At the PET-OMat-S (machine-learned potential) level, orthorhombic Ag4ZrY [Cmmm] shows a formation enthalpy of -0.19 eV per atom.